Calculated properties

Pt2PdCa2 [Immm, orthorhombic] by HSE06, intrinsic part, bands filled at 300 K → intrinsic spin Hall conductivity calculated with HSE06 706 ħ/e S/cm, HSE06 spin Hall conductivity with spin polarization parallel to the spin current 860 ħ/e S/cm
SmNaSe2 [R-3m, rhombohedral] by DD-r²SCANH (remark: 4f levels left out) → calculated Eg 3.1 eV
Mg2SrBa3Si4O14 [Cm, monoclinic] by r2SCAN → net spin moment 0.0 μB/atom
Pt2ThGe2 [P4/nmm, tetragonal] by r²SCAN, for the best-conducting or the mean polarisation (remark: above a zero of ε1 at 1.25 eV that is too damped to count) → lowest plasmon excitation energy (polarization-averaged or polarized along the best-conducting direction) 16.12 eV